Task: estimate the vdW-DF-cx result for Hf1 Ni4 V1 (space group Pmmn, no. 59) (on the lattice of VMoNi4).
Answer: average DOS within approximately ±0.4 eV of the Fermi level 0.831 states/eV per atom

Task: estimate the PBEsol+D3(BJ) result for C1 Mg2 (space group Fm$\bar{3}$m, no. 225) (-0.75% biaxial strain in the (001) plane).
Answer: atomic volume 12.6 Å3/atom

Task: estimate the DFT-r2SCAN result for Ga1 In1 P2 (space group R3m, no. 160) (R3m order with 38% unlike pairs).
Answer: atomic volume 23.0 Å3/atom

Q: What does DFT-r2SCAN give for CaBi2ZrO6 (space group R3) (remark: doubtful)?
A: The hole effective mass m$_{h}$* harmonically averaged over directions is 3.006 m₀.

Task: estimate the PET-OMat-S (machine-learned potential) result for Ag2 Cd1 Si1 Te4 (space group Ama2, no. 40).
Answer: S-wave velocity of the polycrystalline material 1.192 km/s and elastic-constant Debye temperature T$_{D}$ 125.3 K

Task: estimate the DFT-r2SCAN result for Cu2 Hg1 S4 Ti1 (space group I$\bar{4}$2m, no. 121) (+0.75% uniaxial strain along [100]).
Answer: calculated minimum vertical band gap 0.585 eV

Task: estimate the PET-MAD-S 1.6 (machine-learned potential) result for SiGe4C3 (space group I-42m) (+3% biaxial strain in the (100) plane).
Answer: strain-induced change in total energy 18.94 meV per atom and half-trace of the in-plane stress tensor (compression negative) 6.896 GPa

Q: What does DFT-r2SCAN give for Nb1 Sn1 Ti2 (space group P4$_{2}$/mmc, no. 131) (on the lattice of Ti2VSn)?
A: The average nearest-neighbor distance ⟨d$_{NN}$⟩ is 2.657 Å and the mean distance d$_{avg}$ of the 14 nearest atoms from the Nb site is 3.003 Å.